r²SCAN run on La2Zn2AlGa [Cm] finished: atomic volume = 22.7 Å³ per atom
r²SCAN+SOC run on In2GaNSb2 [P3m1], +1.5% biaxial strain in the (11-20) plane finished: atomic volume = 26.4 Å³ per atom
GGA-PBEsol run on CaCu2AgZn2 [P-3m1] finished: atomic volume = 16.8 Å³ per atom
PET-MAD-S 1.6+D3(BJ) (machine-learned potential) run on FrAu3SeS [Cm] (remark: doubtful: it relaxed to a cell whose proportions differ from the given one's by over 8%) finished: atomic volume = 29.6 Å³ per atom
r²SCAN+D3(BJ)-ATM+SOC run on La2ZrTaGe2 [Immm] finished: atomic volume = 24.1 Å³ per atom
mBEEF run on Mg2SbAsO6 [Cmcm] finished: atomic volume = 13.1 Å³ per atom
PET-MAD-S 1.6 (machine-learned potential) run on YZr2Pt2Rh [I4mm] finished: atomic volume = 19.4 Å³ per atom
GGA-PBEsol run on La2Cu2GeAl [P-6m2] finished: atomic volume = 22.0 Å³ per atom
HSE run on TiV3O6 [R3] finished: atomic volume = 10.2 Å³ per atom
r²SCAN run on SrNiAgZn [R3m] finished: atomic volume = 21.6 Å³ per atom
MACE-MPA-0 (machine-learned potential) run on Sc6TeO12 [R-3] finished: atomic volume = 11.8 Å³ per atom
HSE run on RuAl2 [Fddd], -2% biaxial strain in the (001) plane finished: atomic volume = 13.2 Å³ per atom